Compound & Case & Method & Remark & Result \\
\hline
c-BN & B$_{i}$ defect, global-minimum configuration found for each charge state & HSE06 & not checked against measurements & relaxation volume (charge +3, Fermi level at the valence band top) 7.9 Å³; relaxation volume (charge +3, Fermi level at the conduction band bottom) 9.5 Å³; slope of the formation energy with tensile biaxial strain in the (001) plane (charge +3, Fermi level at the valence band top) -311 meV/%; slope of the formation energy with tensile strain under uniaxial stress along [110] (charge +3, Fermi level at the valence band top) -157 meV/% \\
Si (Fd-3m) doped with 0.463 at.% substitutional Sb (2.3×10²⁰ cm⁻³) & non-SOC calculation, ordered array of neutral impurities, host at its undoped r2SCAN lattice constants & r²SCAN & not checked against measurements & shift of the valence band edge on doping (aligned at the host's cores) -0.013 eV; spectral weight kept by the valence band edge 100 %; share of the valence band edge on Sb 0.8 %; shift of the conduction band edge on doping (aligned at the host's cores) -0.023 eV; spectral weight kept by the conduction band edge 99 %; share of the conduction band edge on Sb 1.8 % \\
breakup of the adsorbed Ir(hfac)(CO) complex into surface-bound Ir(CO) and hfac fragments on the iridium (111) surface & hfac: hexafluoroacetylacetonate & rev-vdW-DF2 & DFT didn't follow the whole path & Ir-O distance in the transition state (breaking bond) 3.19 Å; magnitude of the transition state's imaginary frequency (rigid slab) 19 cm-1; net Bader charge on the adsorbate in the transition state -0.96 e; zero-point correction to the forward barrier -0.05 eV \\
bare W(110) & reaction [C2H6N]* + HfCl4 → Cl* + [C2H6N]HfCl3 at a full inhibitor layer of tris(dimethylamino)(methyl)silane (bound by SiMe(NMe2)3 → SiC5H15N2* + C2H6N*; 1.3 per nm²), 1.48 nm² cell, gas at 10 Pa & transition-state theory on r²SCAN+rVV10 & not checked against measurements; an unconfirmed saddle; with estimated vibrations & log10 of the prefactor of the reaction from the adsorbed state in s⁻¹ (250 °C) 11.3; log10 of the rate constant of the reaction from the adsorbed state in s⁻¹ (250 °C) -3.8 \\
e + SiF$_3$ → F + SiF$_2$+ + 2e (dissociative ionization, gas phase) & - & CCSD(T)//ωB97X-D3(BJ) & not checked against measurements & thermochemical threshold energy at 0 K 15.27 eV \\
the reaction Ni(CH2CHCH)* → Ni* + CH2CHCH* on Si-terminated NiSi2(111) & - & rev-vdW-DF2 & this method missed its lab check; the saddle is mainly another motion than the bond's breaking & activation barrier from the adsorbed reactant 0.64 eV \\
AlMe2Cl adsorbed on β-Si3N4(0001) with 6.0 Si-H and 6.0 NH per nm² & coverage 0.67 per nm², intact & r²SCAN+rVV10 & not checked against measurements; counts from the monomer, though the vapour can be largely dimers & adsorption energy (negative if bound) -1.14 eV \\
a-InGaZnO$_4$ at a low density of 4.75 g/cm³ & O atom (bonded to 1 In, 1 Ga and 1 Zn; 3.42 Å from the defect) at interstitial H (charge -1; as H on metal; nearest metals Zn at 1.7 Å, In at 1.9 Å, In at 3.4 Å, Zn at 3.5 Å and Ga at 3.5 Å) & HSE06 on r²SCAN geometries & such values missed their lab check; a learned potential made the glass; usually not the lowest form at this charge; includes a lasting rearrangement of the glass & quadrupole coupling C_Q of ¹⁷O 4.85 MHz \\